nitrided SiO₂ layer on the basal faces of 4H-SiC, Si atom (bonded to 2 O at 1.65 to 1.66 Å, 1 C at 2.07 Å and 1 Si at 2.46 Å; 1.4 Å from the defect's centre; 1.5 Å into the amorphous SiO2 from the interface at the C face (000-1) of 4H-SiC) at an O vacancy (charge 0; 2.3 Å into the amorphous SiO2 from the interface at the C face (000-1) of 4H-SiC) in a stack
functional: HSE06 ΔSCF
remark: atoms' shifts narrowly missed their lab check; one small model of the interface; the frozen core made Si's shifts 12% too large in test molecules; includes this model's interface dipole
core-level Si 2p binding-energy shift (relative to the mean line inside the 4H-SiC without the defect): 1.76 eV

SiO₂/Si(001) (biaxial strain: 1.5%, compressive), Si atom (bonded to 3 O at 1.61 to 1.64 Å and 1 Si at 2.39 Å; 1.2 Å from the defect's centre; 3.3 Å into the amorphous SiO2 from the interface) at an O vacancy (charge 0; 2.7 Å into the amorphous SiO2 from the interface) in a stack
functional: HSE06 ΔSCF
remark: atoms' shifts narrowly missed their lab check; one small model of the interface; the frozen core made Si's shifts 12% too large in test molecules; includes this model's interface dipole
core-level Si 2p binding-energy shift (relative to the mean line inside the Si without the defect): 3.14 eV

HfO₂/SiO₂/(110) Si heterostructure, Si atom (bonded to 3 O at 1.63 to 1.73 Å; 1.4 Å from the defect's centre; 0.9 Å into the amorphous SiO2 from the SiO2/HfO2 interface nearest the channel's upper face) at an O vacancy (charge 0; 1.0 Å into the amorphous SiO2 from the SiO2/HfO2 interface nearest the channel's upper face) in a stack
functional: PBEsol ΔSCF on HSE06 geometries
remark: atoms' shifts narrowly missed their lab check; one small model of the interface; the frozen core made Si's shifts 12% too large in test molecules; includes this model's interface dipole
core-level Si 2p binding-energy shift (relative to the mean line inside the Si without the defect): 2.18 eV
initial-state part of the Si 2p shift (relative to the mean line inside the Si without the defect): 0.82 eV
final-state (screening) part of the Si 2p shift (relative to the mean line inside the Si without the defect): 1.36 eV